First-principles data

Q: What does r2SCAN molecular dynamics give for a recoiling Si atom in SiO2 (α-quartz structure, bonded to 4 O, 180-atom cell at 0 K, kicked about 3° off the line of one of its bonds, away from that neighbour, 66° from pointing at a bonded neighbour, 68° from the c axis, on a line that passes 1.4 Å from the Si atom 4.7 Å ahead, one trajectory after a recoil of 42.8 eV)?
A: The number of O lattice sites left unoccupied is 0.00, the number of Si lattice sites left unoccupied is 1, the number of displaced atoms remaining (interstitial, off-site or antisite) is 11, the N_repl (same-species replacements) is 0.00 and the final PKA displacement is 4.5 Å.